DFT results

With r²SCAN on HSE06 geometries, we obtain for the Ru_i defect in sapphire (Al2O3) (charge +3, spin 1/2, about C1 symmetry, nucleus: Al with 6 O at 1.80 to 2.12 Å, 3.49 Å from the atom with the most spin) a quadrupole coupling constant C_Q(²⁷Al) of 2.96 MHz and a net unpaired spin inside the atomic Voronoi polyhedron of 0.003 electrons. Calculations on the W_Al defect in wurtzite AlN (P63mc) (charge +2, spin 1/2, about Cs symmetry, nucleus: Al with 4 N at 1.86 to 1.94 Å, 3.08 Å from the atom with the most spin) with PBEsol on HSE06 geometries yield a quadrupole coupling constant C_Q(²⁷Al) of 8.32 MHz and a net unpaired spin inside the atomic Voronoi polyhedron of 0.013 electrons.